Al on the Sn site in MoSnSi (P3$_{2}$12, trigonal) (11.1% Al) was studied in PW91, where its calculated gap between filled and empty levels equals 0.000 eV.
A neutral Cr vacancy defect in GeCrTe$_{3}$ (R$\bar{3}$, rhombohedral) (30-atom cell) was studied in rev-vdW-DF2 (remark: doubtful: the moment doesn't fit the electron count, so bands are partly filled on this k-mesh), where its calculated gap between filled and empty levels equals 0.000 eV.